Ca2Sb2Zn (Pnma, #62)
functional: r2SCAN+rVV10
modulus of rigidity (G): 26.6 GPa
Young's modulus E: 65.1 GPa
lateral contraction ratio ν: 0.22
crystal density: 4.67 g/cm^3
bulk modulus of elasticity: 34.0 GPa
A^U: 1.2

AuCo2FeN (P4/mmm, #123)
functional: DFT (r2SCAN)
modulus of rigidity (G): 85.4 GPa
Young's modulus E: 225 GPa
lateral contraction ratio ν: 0.32
crystal density: 11.2 g/cm^3
bulk modulus of elasticity: 205 GPa
A^U: 0.19

CrNi2Pt (I-4m2)
functional: DFT (r2SCAN)
modulus of rigidity (G): 105 GPa
Young's modulus E: 267 GPa
lateral contraction ratio ν: 0.28
crystal density: 12.3 g/cm^3
bulk modulus of elasticity: 199 GPa
A^U: 0.71

OSe2SnY (P4/nmm, #129)
functional: r2SCAN+rVV10
modulus of rigidity (G): 28.9 GPa
Young's modulus E: 74.1 GPa
lateral contraction ratio ν: 0.28
crystal density: 5.70 g/cm^3
bulk modulus of elasticity: 50.0 GPa
A^U: 2.7

La4GeSbTe2 (P2/m)
functional: r2SCAN+rVV10
modulus of rigidity (G): 33.4 GPa
Young's modulus E: 84.3 GPa
lateral contraction ratio ν: 0.26
crystal density: 6.24 g/cm^3
bulk modulus of elasticity: 58.8 GPa
A^U: 1.6

C3GaTi6 (P21/m, #11)
functional: DFT (r2SCAN)
modulus of rigidity (G): 82.0 GPa
Young's modulus E: 209 GPa
lateral contraction ratio ν: 0.27
crystal density: 4.97 g/cm^3
bulk modulus of elasticity: 152 GPa
A^U: 0.71

C6H16I4N2Pb (P21/c, #14)
functional: r2SCAN+rVV10
modulus of rigidity (G): 3.5 GPa
Young's modulus E: 9.7 GPa
lateral contraction ratio ν: 0.38
crystal density: 3.23 g/cm^3
bulk modulus of elasticity: 12.4 GPa
A^U: 5.4

La3SnTe2 (Immm, #71)
functional: r2SCAN+rVV10
modulus of rigidity (G): 30.6 GPa
Young's modulus E: 77.7 GPa
lateral contraction ratio ν: 0.27
crystal density: 6.34 g/cm^3
bulk modulus of elasticity: 55.8 GPa
A^U: 2.3

Y5Pd2In4 (Pbam)
functional: DFT (r2SCAN)
modulus of rigidity (G): 37.7 GPa
Young's modulus E: 96.4 GPa
lateral contraction ratio ν: 0.28
crystal density: 6.91 g/cm^3
bulk modulus of elasticity: 71.8 GPa
A^U: 0.32

CuGd2KMo4O16 (C2/c, #15)
functional: DFT (r2SCAN)
modulus of rigidity (G): 29.7 GPa
Young's modulus E: 76.2 GPa
lateral contraction ratio ν: 0.28
crystal density: 5.42 g/cm^3
bulk modulus of elasticity: 55.1 GPa
A^U: 0.50

As2Ca5OS (Cmc21, #36)
functional: DFT (r2SCAN)
modulus of rigidity (G): 28.2 GPa
Young's modulus E: 69.4 GPa
lateral contraction ratio ν: 0.23
crystal density: 3.17 g/cm^3
bulk modulus of elasticity: 41.0 GPa
A^U: 1.2

half-Heusler AlGeLi
functional: DFT (r2SCAN)
modulus of rigidity (G): 58.7 GPa
Young's modulus E: 134 GPa
lateral contraction ratio ν: 0.14
crystal density: 3.33 g/cm^3
bulk modulus of elasticity: 62.4 GPa
A^U: 0.03

tantalum triselenide (P21/m, #11)
functional: r2SCAN+rVV10
modulus of rigidity (G): 29.9 GPa
Young's modulus E: 75.9 GPa
lateral contraction ratio ν: 0.27
crystal density: 8.13 g/cm^3
bulk modulus of elasticity: 48.5 GPa
A^U: 3.6

CsK2O8P2Sc (P-3m1, #164)
functional: DFT (r2SCAN)
modulus of rigidity (G): 41.4 GPa
Young's modulus E: 103 GPa
lateral contraction ratio ν: 0.25
crystal density: 3.59 g/cm^3
bulk modulus of elasticity: 62.9 GPa
A^U: 1.1

C2MnO6Zn (R-3, #148)
functional: r2SCAN+U
modulus of rigidity (G): 52.3 GPa
Young's modulus E: 137 GPa
lateral contraction ratio ν: 0.31
crystal density: 4.06 g/cm^3
bulk modulus of elasticity: 118 GPa
A^U: 0.67

SrPdZnSb2 (P4/nmm)
functional: DFT (r2SCAN)
modulus of rigidity (G): 19.9 GPa
Young's modulus E: 54.2 GPa
lateral contraction ratio ν: 0.36
crystal density: 6.89 g/cm^3
bulk modulus of elasticity: 65.3 GPa
A^U: 0.50

HfZr2Zn (P4/mmm)
functional: DFT (r2SCAN)
modulus of rigidity (G): 43.6 GPa
Young's modulus E: 115 GPa
lateral contraction ratio ν: 0.31
crystal density: 8.51 g/cm^3
bulk modulus of elasticity: 103 GPa
A^U: 2.1

Ba3H2O5Y2 (Imm2, #44)
functional: DFT (r2SCAN)
modulus of rigidity (G): 33.2 GPa
Young's modulus E: 85.6 GPa
lateral contraction ratio ν: 0.29
crystal density: 5.01 g/cm^3
bulk modulus of elasticity: 65.1 GPa
A^U: 0.46

Bi2OS2 (Ibam, #72)
functional: r2SCAN+rVV10
modulus of rigidity (G): 20.8 GPa
Young's modulus E: 55.0 GPa
lateral contraction ratio ν: 0.32
crystal density: 7.64 g/cm^3
bulk modulus of elasticity: 49.5 GPa
A^U: 2.4

In3PdSr (I4mm, #107)
functional: DFT (r2SCAN)
modulus of rigidity (G): 19.5 GPa
Young's modulus E: 52.7 GPa
lateral contraction ratio ν: 0.35
crystal density: 6.95 g/cm^3
bulk modulus of elasticity: 56.3 GPa
A^U: 0.66

AlCa3P3 (Pnma, #62)
functional: DFT (r2SCAN)
modulus of rigidity (G): 36.0 GPa
Young's modulus E: 88.6 GPa
lateral contraction ratio ν: 0.23
crystal density: 2.50 g/cm^3
bulk modulus of elasticity: 54.0 GPa
A^U: 0.17

In3Nb3Rh2 (P-62m, #189)
functional: DFT (r2SCAN)
modulus of rigidity (G): 69.3 GPa
Young's modulus E: 182 GPa
lateral contraction ratio ν: 0.31
crystal density: 9.45 g/cm^3
bulk modulus of elasticity: 160 GPa
A^U: 0.14

Ag2Se4V (P-42m, #111)
functional: r2SCAN+rVV10
modulus of rigidity (G): 6.6 GPa
Young's modulus E: 18.2 GPa
lateral contraction ratio ν: 0.37
crystal density: 5.12 g/cm^3
bulk modulus of elasticity: 21.3 GPa
A^U: 6.7

In4RhSc5 (P4/mmm, #123)
functional: DFT (r2SCAN)
modulus of rigidity (G): 41.4 GPa
Young's modulus E: 106 GPa
lateral contraction ratio ν: 0.28
crystal density: 6.17 g/cm^3
bulk modulus of elasticity: 80.2 GPa
A^U: 0.67